Simulation summary

crystal & symmetry & case & method & result \\
\hline
TiNiCo2Si2 & Pmc21 & 1 + 1 superlattice & PET-OMat-S (machine-learned potential) & shear modulus (Hill average) 69.24 GPa; Young's modulus (Hill average) 184.4 GPa; highest zone-centre vibration of the computed cell 489.8 cm⁻¹; Poisson's ratio (Hill average) 0.332; longitudinal speed of sound in a polycrystal 6.569 km/s; transverse speed of sound in a polycrystal 3.295 km/s \\
Fe2Co4MnNi & P4/mmm & 1 + 1 superlattice & MEAM (force field) & shear modulus (Hill average) 76.04 GPa; Young's modulus (Hill average) 202.8 GPa; elastic constant C11 270.1 GPa; elastic constant C12 149.4 GPa; elastic constant C13 181.6 GPa; elastic constant C33 266.9 GPa \\
Ti$_{2}$Hf$_{2}$CN & #3 & 2/2 superlattice & PET-OMAD-S (machine-learned potential) & shear modulus (Hill average) 95.29 GPa; Young's modulus (Hill average) 237.3 GPa \\
Sb$_{3}$AlP$_{4}$ & #25 & - & MACE-MPA-0 (machine-learned potential) & shear modulus (Hill average) 19.31 GPa; Young's modulus (Hill average) 50.56 GPa; highest zone-centre vibration of the computed cell 316.3 cm⁻¹; Poisson's ratio (Hill average) 0.309; longitudinal speed of sound in a polycrystal 3.861 km/s; transverse speed of sound in a polycrystal 2.029 km/s \\
NiFe2Co & P-6m2 & - & MEAM (force field) & shear modulus (Hill average) 70.11 GPa; Young's modulus (Hill average) 187.7 GPa; elastic constant C11 291.3 GPa; elastic constant C12 155.8 GPa; elastic constant C13 127.0 GPa; elastic constant C33 341.0 GPa \\
Cu2ScAlO4 & P-3m1 & 1 + 1 superlattice & MACE-MPA-0 (machine-learned potential) & shear modulus (Hill average) 49.47 GPa; Young's modulus (Hill average) 132.3 GPa; highest zone-centre vibration of the computed cell 727.3 cm⁻¹; Poisson's ratio (Hill average) 0.337; longitudinal speed of sound in a polycrystal 6.587 km/s; transverse speed of sound in a polycrystal 3.263 km/s \\